{"compound": "the reaction cyclo[CH2CH2CH2CH2CH2CH2]* → cyclo[CH2CH2CH2CH2CH2CH]* + H* on Si-terminated C54-TiSi2(111)", "method": "rev-vdW-DF2", "remark": "not checked against measurements", "reaction energy E_rxn, non-interacting separate adsorbates [eV]": 0.09}
{"compound": "methylated amorphous SiO2 with 2.8 × 10¹⁴ Si-CH3/cm² and 1.4 × 10¹⁴ OH/cm² (SiOCH model)", "system": "reaction O-H* + SiH2I2 → O-SiH2I* + HI, 1.45 nm² of surface per supercell", "method": "ωB97M-V//r2SCAN+rVV10", "remark": "r2SCAN+rVV10 missed its lab check on barriers; one patch of a glass that a learned potential made; the slab may have a lower form", "reaction barrier from the adsorbed state [eV]": 0.92, "ΔE‡ relative to the separated reactants [eV]": 0.26}
{"compound": "N_O with added H near the a-Al2O3/a-InGaZnO4 interface", "system": "in the amorphous InGaZnO4, 2.7 Å away from interface 2", "method": "TASK", "remark": "one site in one model; a metastable level in HSE06; includes a wider rearrangement of the stack; an unsure charge correction; its depth differs with its charge; the same calculation in HSE06 missed its lab check", "(+3/+2) charge transition level above the a-InGaZnO4 VBM [eV]": 1.28}
{"compound": "PH2 adsorbate on RuAl(100), Al-terminated", "method": "r2SCAN+rVV10//rev-vdW-DF2", "remark": "the same calculation in rev-vdW-DF2 missed its lab check", "energy of formation from PH3(g) and H2(g) [eV]": -0.99}